compound  system  functional  remark  Hf 4f7/2 chemical shift referenced to the substrate's own Hf 4f7/2 line [eV]
fluorinated m-HfO<sub>2</sub>(-111) at a coverage of 18.3 F atoms nm⁻²  surface Hf atom (bonded to 4 F and 4 O; 2.3 Å below the adsorbate-free surface's top heavy atom) beside intact adsorbed HF, at a coverage of 0.76/nm²  PBEsol ΔSCF on r²SCAN+rVV10 geometries  its lab check passed, but had no case like this; the surface is metastable, as it has a lower form; a bond of the surface opens; less sure for a transition metal in a compound  1.18